Computed values

| Crystal | System | Method | Remark | Mean harmonic wavenumber weighted by IR intensity [cm-1] |
|---|---|---|---|---|
| SiO2(101) (α-cristobalite, 4.9 single silanols/nm²) | band of the bend of OH bonded to Si (mixed with the Si-O stretch of OH bonded to Si; bend of OH bonded to B; the highest in wavenumber of 3 such; 2 modes per cell) at the reacting site before the step B-O-H* + HfCl4 → B-O-HfCl3* + HCl (earlier: BCl3 binds at O-H and loses Cl as HCl, then H2O replaces the grafted group's Cl with OH, releasing HCl (twice)), 1.6 nm² cell | r2SCAN+rVV10 | such values missed their lab check in r2SCAN+rVV10 | 996 |